DFT results

Sc-Ni-Al compound ScNi4Al3 (R-3m), (01-18) surface plane, spin polarisation off | r2SCAN meta-GGA | vacuum work function 4.3 eV
vanadium oxide V3O7 (I4/mmm), (110) surface plane | r2SCAN meta-GGA | vacuum work function 5.5 eV